Calculated properties

r2SCAN (VASP) gives substitutional Pt on the Ag site at the (111) intrinsic stacking fault in Ag (Fm-3m) (remark: this method missed its lab check) a change in the fault energy per 1% of sites (estimated for a dilute random solution) of 1.2 mJ/m².
r2SCAN+rVV10 gives an Al atom (bonded to 3 C, and to 3 Mo of the surface) of intact adsorbed AlEt3 on clean Mo(110) (surface coverage 0.89 nm⁻²) (remark: at best metastable, as a reacted form is lower) a shortest bond length Al-C of 2.01 Å, a longest bond length Al-C of 2.03 Å, a shortest bond length Al-Mo (to the surface) of 2.69 Å, a longest bond length Al-Mo (to the surface) of 2.74 Å and a height above the adsorbate-free surface's top heavy atom of 2.2 Å.
scalar-relativistic MP2 gives an isolated Ru⁰–Lu⁰ atom pair (lowest state found, referenced to the free atoms) (remark: not checked against measurements) an interaction energy (2 Å apart) of -4.653 eV.
RPBE on rescaled r2SCAN geometries gives Ru<sub>2</sub>Al<sub>3</sub> (I4/mmm) a formation energy of -0.68 eV/atom.
ωB97M(2)//PBE0-D3(BJ) predicts that the gas-phase reaction Te(vinyl)2 → TeH(vinyl) + C2H2 (remark: not checked against measurements) has a reaction enthalpy at 298 K of 145.1 kJ/mol.
r2SCAN+rVV10 predicts that the reaction Ga-O + HF → Ga-F + H-O of one molecule with one Ga-O bond in a-InGaZnO<sub>4</sub> (attack on Ga in one GaO4 unit, breaking a representative 1.84 Å bond to O with 2 Ga and 2 In neighbors at 104°, 121° and 135° to that bond) (remark: a learned potential made the glass) has a calculated gap of the cell at Γ (before the molecule comes) of 1.43 eV.
optB88-vdW//rev-vdW-DF2 gives a N(CH<sub>3</sub>)<sub>2</sub> adsorbate layer on Si-terminated IrSi(011), indexed with b < a < c (simulation cell of 1.57 nm² in the surface plane) (remark: not checked against measurements; a forced packing, past saturation) a mean formation energy per adsorbate (5.7 per nm², against CH4(g), NH3(g) and H2(g)) of 1.17 eV.
ωB97M-V//ωB97X-D3(BJ) predicts that gaseous MoO(acac) (name: (acetylacetonato)oxomolybdenum) (remark: a ground state's spin is unsure) has a change in the cation's energy on relaxing from the neutral's geometry of -0.08 eV.
PBE0-D3(BJ)//ωB97X-D3(BJ) gives gaseous FeOBr⁺ (quintet, cation of: bromooxoiron) an electronic energy of the septet relative to the quintet of 0.41 eV.
r2SCAN meta-GGA predicts that ZrCuSi (Pnma) (r2SCAN-relaxed structure, b < a < c) has a mean Fermi velocity of 3.92 ×10⁵ m/s.
rev-vdW-DF2 gives CH2NC adsorbed on Mo/N-terminated β-Mo2N(001) (remark: the program warned about an electronic state) a shortest bond from adsorbate C to surface Mo of 2.06 Å, a shortest bond from adsorbate N to surface Mo of 2.13 Å, a longest C-N bond length within the adsorbate of 1.42 Å and a longest C-H bond length within the adsorbate of 1.10 Å.
HSE06 on r2SCAN geometries predicts that an O atom (bonded to 4 Zn; 3.74 Å from the defect) at interstitial H (charge -1; as a hydroxyl; nearest metals In at 2.4 Å, Zn at 2.5 Å, Zn at 2.6 Å, Zn at 2.8 Å and Zn at 2.9 Å) in amorphous indium-zinc oxide (1:3 In:Zn) (remark: such values missed their lab check; a learned potential made the glass; it may ionize in a larger cell; metals trap two of the electrons, and in HSE06 such forms are almost never as stable as charge +1; includes a lasting rearrangement of the glass) has a quadrupole coupling C_Q of ¹⁷O of -2.35 MHz.
r2SCAN+rVV10 gives MoO<sub>2</sub>Cl<sub>2</sub> on GaN(0001), top Ga atoms three-quarters NH<sub>2</sub>-terminated and one-quarter NH<sub>3</sub>-terminated (0.95 intact molecules per nm²) (remark: the slab has an unscreened polarization field) a deformation energy of the surface of 0.73 eV, a deformation energy of the adsorbate of 0.97 eV, an interaction energy of the deformed adsorbate and surface of -2.38 eV, a nonlocal dispersion term of the adsorption energy of -0.37 eV, a zero-point energy change on adsorption of 0.02 eV and a highest harmonic wavenumber of the adsorbate of 998 cm-1.
LAK gives orthorhombic CuS (r2SCAN-relaxed structure, a < b < c) a mean Fermi velocity of 5.08 ×10⁵ m/s.
RPBE gives diffusion of the interstitial H along the (011) twin boundary in MnP-type NiSi (remark: not checked against measurements) a migration barrier (along [100]) of 0.42 eV, a migration barrier (along [01-1]) of 0.42 eV, a migration barrier in the easiest direction minus the bulk's of 0.16 eV and a migration barrier in the easiest direction minus the bulk's, plus the segregation energy of 0.05 eV.
r2SCAN+rVV10 gives the reaction Al-O + H2O → Al-OH + H-O of one molecule with one Al-O bond in a-Al<sub>3</sub>O<sub>3</sub>N (at one 1.77 Å bond picked for a low product, with the attacked Al bonded to 3 O and 1 N, and the leaving O to 3 Al at angles of 92° and 134° to the bond) (remark: a learned potential made the glass; other bonds change too; the molecule splits at another bond first) a zero-point correction to the reaction energy (from the free gas and the empty glass) of 0.15 eV.
HSE06 hybrid DFT predicts that a regular Al-O bond near the interface of Al2O3 on Ge(001) (0.9 Å into the amorphous Al2O3 from interface 1, the upper (001) face of Ge against Al2O3, total charge 0, reaction: Al-O + H2 → Al-H + H-O) (remark: one path at one site in one model; not checked against measurements) has a forward barrier of 2.20 eV, a reverse barrier of 0.07 eV and a reaction energy (final less initial state) of 2.13 eV.
HSE06 hybrid DFT gives interstitial N in ZrO2 (P42/nmc) (remark: this charge state isn't settled) a distance from the N atom to its nearest neighbour, O (charge +3) of 1.22 Å, a distance from the N atom to its nearest neighbour, O (charge +1) of 1.42 Å and a distance from the N atom to its nearest neighbour, O (charge -1) of 1.46 Å.
HSE06-D3(BJ)//r2SCAN+rVV10 gives bis(ethylcyclopentadienyl)ruthenium adsorbed on a full inhibitor layer of acetylacetone (enol) (bound by Hacac + NH2* → C5H7O2* + NH3; 3.4 per nm²) on a-Si<sub>3</sub>N<sub>4</sub> with 4.3 NH<sub>2</sub>/nm² and 4.3 NH/nm² (lateral cell area: 1.16 nm²) (remark: not checked against measurements; one patch of a glass that a learned potential made; the slab has a lower form) a molecular adsorption energy (negative if bound) of -0.76 eV.
scalar-relativistic r2SCAN predicts that an isolated Ag⁰–Hf⁰ atom pair (positive sign corresponds to δ+ on Hf, lowest electronic state obtained) has a dipole moment (0.9 Å apart) of 4.00 D, a dipole moment (1 Å apart) of 4.06 D, a dipole moment (1.1 Å apart) of 4.12 D, a dipole moment (1.2 Å apart) of 4.12 D, a dipole moment (1.3 Å apart) of 2.16 D and a dipole moment (1.4 Å apart) of 2.38 D.
HSE06 hybrid DFT predicts that a Mg<sub>Si</sub>-V<sub>C</sub> pair in 4H-SiC (P6<sub>3</sub>mc) (hexagonal Si site plus cubic (k) C site, M(q = +1) = 1 μ_B, M(q = 0) = 0 μ_B) (remark: such barriers missed their lab check, and real ones can be far lower) has a classical capture barrier from the configuration-coordinate curves (hole capture at charge 0) of 0.00 eV and a Marcus capture barrier (hole capture at charge 0) of 0.00 eV.
r2SCAN on HSE06 geometries predicts that a P<sub>Si</sub>-H<sub>i</sub> pair in zinc-blende SiGe (an ordered alloy, charge +1, spin 1/2, about C3v symmetry, nucleus: Si with 4 Ge at 2.39 to 2.40 Å, 5.79 Å from the atom with the most spin, mean of 3 alike) (remark: this charge is never the stable one; the isotropic part lacks core polarization) has an isotropic ²⁹Si hyperfine coupling a of -24.8 MHz and an axial ²⁹Si hyperfine coupling b (A∥ = a + 2b) of -2.39 MHz.
B2GP-PLYP-D3(BJ)//ωB97X-D3(BJ) gives BF<sub>2</sub>(OH<sub>2</sub>)⁺ formation from gas-phase BF<sub>3</sub>(OH<sub>2</sub>) (e⁻ + BF<sub>3</sub>(OH<sub>2</sub>) → BF<sub>2</sub>(OH<sub>2</sub>)⁺ + F + 2e⁻) (remark: not checked against measurements) a thermochemical threshold energy at 0 K of 13.03 eV.
r2SCAN meta-GGA predicts that the asymmetric 48.2° grain boundary (5 -7 1)/(-1 -1 1) (Σ15) in L12 Ni3Si (remark: not checked against measurements) has a grain boundary energy of 1.35 J/m².